First-principles data

Task: estimate the DFT (LDA) result for monoclinic ordered GeS₁.₅Se₀.₅ (space group Cm, monoclinic).
Answer: formation energy -0.32 eV/atom

Q: What does DFT-PBEsol give for hexagonal SrCuP (space group P6̄m2, hexagonal)?
A: The formation energy is -0.84 eV/atom.